When a ferroelectric Pca2_1 Hf0.5Zr0.5O2(001) film sandwiched between W(110) electrodes under short-circuit conditions (8 cation planes thick, ordered alloy, bcc W strained to fit the film, abrupt single-domain model, polarization counted from cubic fluorite, with Zr in place of all the outermost cations at its top interface, polarized toward the top interface, at the interface that the polarization points toward) is calculated with r²SCAN+rVV10 (remark: not checked against measurements), the area-normalised count of contacts from film oxygen to electrode tungsten is 8.8 per nm², the min. contact length (film O to electrode W) is 2.01 Å, the average contact length d_avg from oxygen in the film to tungsten in the electrode is 2.08 Å, the area-normalised count of contacts from film zirconium to electrode tungsten is 29.0 per nm², the min. contact length (film Zr to electrode W) is 2.84 Å and the average contact length d_avg from zirconium in the film to tungsten in the electrode is 3.25 Å.